Computed values

compound	system	theory	remark	Zn 2p3/2 binding energy (referenced to the vacuum level of the adsorbate-free surface, calibrated to one measured line) [eV]
wurtzite ZnO(10-10) face after fluorination to 11.9 F atoms per nm²	surface Zn atom (bonded to 2 F and O, and to Cl of the adsorbate; 1.2 Å below the adsorbate-free surface's top heavy atom) beside reacted ZrCl4 (split into Cl3F2Zr (with F2 from the slab, on O and Zn) and Cl (on Zn)), adsorbate coverage of 0.75 per nm²	r²SCAN ΔSCF on r²SCAN+rVV10 geometries	its lab check passed, but had no case like this; the surface is metastable, as it has a lower form; its calibration, in a metal, may not carry over; other products may be lower	1028.70